[DFT (PBEsol)] Al₃InSb₂As₂ (Amm2): heat of formation = -0.20 eV per atom